r2SCAN meta-GGA run on AlFe3Sc2 (10-13) surface in P6_3/mmc finished: surface energy = 1.86 J/m2
HSE06 hybrid DFT run on Ca2AlNbO6 in P21/c finished: calculated band gap = 5.12 eV